Simulation summary

According to DFT-r2SCAN, the complex formed by a substitutional Ga impurity at the Si site and a C antisite on the Si site in 4H-SiC (4H polytype, charge -1, Cs symmetry, local vibrational mode: the 4th highest of 4, mainly a stretch of C-C, in a phonon gap) (remark: its lab check passed, but had no case like this) has a harmonic vibrational frequency shift on substituting ¹³C for the defect's ¹²C of -2.6 cm^-1 and a harmonic isotope shift ν(¹³C) − ν(¹²C) for one C neighbor 1.69 Å from the defect's C of -12.5 cm^-1.
According to DFT-r2SCAN, the complex formed by a B substitutional and an As substitutional in diamond-cubic Ge [Fd-3m, no. 227] (at the measured lattice, charge 0, C3v symmetry, local vibrational mode: the highest of 2, 2-fold degenerate) has a ¹¹B→¹⁰B isotope shift of the harmonic frequency for the defect's B atom of 24.4 cm^-1.
According to DFT-r2SCAN, the complex formed by the O self-interstitial and a substitutional Zr impurity at the In site in bixbyite In2O3 (charge -1, C1 symmetry, local vibrational mode: the 2nd highest of 5) (remark: its lab check passed, but had no case like this) has a change in harmonic vibrational frequency upon ¹⁸O labeling of the ¹⁶O atom of the defect of -4.2 cm^-1.
According to DFT-r2SCAN, the complex formed by the O self-interstitial and the O self-interstitial in monoclinic ZrO2 (charge +1, at a 3-fold site of O, C1 symmetry, local vibrational mode: the highest of 2, mainly a stretch of O-O) (remark: its lab check passed, but had no case like this) has a ¹⁶O → ¹⁸O isotope shift of the harmonic frequency (both defect O atoms substituted) of -23.5 cm^-1 and a harmonic mode shift Δν upon ¹⁸O labeling of one ¹⁶O site 1.39 Å away from the defect O of -30.2 cm^-1.
At the DFT-r2SCAN level, the complex formed by a H interstitial and a substitutional Ti impurity at the Al site in wurtzite AlN [P63mc, no. 186] (charge -1, Cs symmetry, local vibrational mode: the 3rd highest of 3) shows a Δω_harm (H→D at the defect) of -322.0 cm^-1 and a ratio of harmonic wavenumbers before and after replacing the H atom in the defect with deuterium of 1.352.
At the DFT-r2SCAN level, B on Ga's site next to interstitial F in wurtzite GaN [P63mc] (charge 0, C1 but nearly Cs symmetry, local vibrational mode: the 4th highest of 7) (remark: may lie within the host's longitudinal optical band) shows a ¹¹B→¹⁰B isotope shift of the harmonic frequency for the defect's B atom of 15.5 cm^-1.
At the DFT-r2SCAN level, the complex formed by the O self-interstitial and the O self-interstitial in HfZrO4 [Pc, no. 7] (polar orthorhombic phase, Hf and Zr in alternate (001) planes, charge 0, at a 3-fold site of O, C1 symmetry, local vibrational mode: the highest of 2, mainly a stretch of O-O) (remark: its lab check passed, but had no case like this; the structure may be metastable in r2SCAN) shows a ¹⁶O → ¹⁸O isotope shift of the harmonic frequency (both defect O atoms substituted) of -21.4 cm^-1 and a harmonic mode shift Δν upon ¹⁸O labeling of one ¹⁶O site 1.45 Å away from the defect O of -29.6 cm^-1.
According to DFT-r2SCAN, the complex formed by a substitutional F impurity at the O site and a substitutional B impurity at the Be site in alpha-BeO (charge -2, C1 symmetry, local vibrational mode: the only one, mainly a stretch of O-B) (remark: its lab check passed, but had no case like this; may lie within the host's longitudinal optical band) has a ¹¹B→¹⁰B isotope shift of the harmonic frequency for the defect's B atom of 18.1 cm^-1.
At the DFT-r2SCAN level, Si on Hf's site next to Y on Hf's site in HfO2 [Pca21] (charge -1, C1 symmetry, local vibrational mode: the highest of 3, mainly a stretch of O-Si) (remark: its lab check passed, but had no case like this) shows a Δω_harm (²⁸Si→³⁰Si at defect Si) of -3.0 cm^-1.
At the DFT-r2SCAN level, N on S's site in 2H-WS2 [P63/mmc] (2H polytype, at the measured lattice, charge 0, C3v symmetry, local vibrational mode: the 2nd highest of 3, 2-fold degenerate) shows a ν_harm(¹⁵N) − ν_harm(¹⁴N) for isotopic substitution of the defect N of -19.3 cm^-1.
At the DFT-r2SCAN level, the complex formed by the O self-interstitial and a substitutional Al impurity at the Y site in cubic Y2O3 [Ia-3, no. 206] (charge +2, C1 symmetry, local vibrational mode: the highest of 3) (remark: its lab check passed, but had no case like this) shows a change in harmonic vibrational frequency upon ¹⁸O labeling of the ¹⁶O atom of the defect of -26.6 cm^-1.
According to DFT-r2SCAN, F on O's site next to Si on La's site in hexagonal La2O3 [P-3m1] (charge +2, at a 6-fold site of O, Cs symmetry, local vibrational mode: the 4th highest of 4, mainly a stretch of O-Si) (remark: its lab check passed, but had no case like this) has a Δω_harm (²⁸Si→³⁰Si at defect Si) of -10.1 cm^-1.
At the DFT-r2SCAN level, the complex formed by a H interstitial and a vacant W site in 2H-WSe2 [P63/mmc, no. 194] (2H polytype, at the measured lattice, charge -2, Cs but nearly C2v symmetry, local vibrational mode: the 2nd highest of 3, an asymmetric W-H-W stretch) shows a Δω_harm (H→D at the defect) of -345.9 cm^-1 and a ratio of harmonic wavenumbers before and after replacing the H atom in the defect with deuterium of 1.411.
At the DFT-r2SCAN level, the complex formed by a vacant Al site and a substitutional N impurity at the O site in rhombohedral LaAlO3 [R-3c, no. 167] (charge +2, C1 symmetry, local vibrational mode: the 3rd highest of 3 found about its light atoms) (remark: its lab check passed, but had no case like this) shows a ν_harm(¹⁵N) − ν_harm(¹⁴N) for isotopic substitution of the defect N of -5.1 cm^-1.